| Compound | Space group | System | Method | RPBE ΔE<sub>ads</sub>(*N) [eV] | RPBE ΔE<sub>ads</sub>(*O) [eV] | RPBE adsorption energy of N relative to that of O [eV] |
|---|---|---|---|---|---|---|
| MoNiP<sub>2</sub> | #194 | (0001) face | RPBE | 0.75 | 0.22 | 0.53 |